Simulation summary

Q: What does DFT-HSE06 give for In<sub>Sn</sub> (4-fold site) in Sn<sub>3</sub>GaZn<sub>4</sub>Sr<sub>2</sub> (space group No. 115) (1 in 12) (remark: doubtful: it includes the strain energy of another functional's geometry)?
A: The energy of substitution is 0.11 eV.